Simulation summary

* CdGe₄Ni₃O₈ (space group Pm, no. 6): GGA-PBE (remark: not the ground state) cell length a 8.511 Å, b 3.113 Å, c-axis length 8.667 Å, ρ_calc 5.134 g/cm^3, average distance from each atom to its closest neighbor 1.922 Å, lattice angle β of the conventional cell 95.18 degrees